ωB97X-D3(BJ) gives gaseous Si(iBu)F2⁺ (singlet, cation of: difluoro(isobutyl)silicon) a distance from the silicon centre to a ligand carbon atom of 1.811 angstrom, a distance from the silicon centre to a ligand fluorine atom of 1.554 angstrom, a C–Si–F interatomic angle of 123 ° and a ∠F–Si–F of 112 °.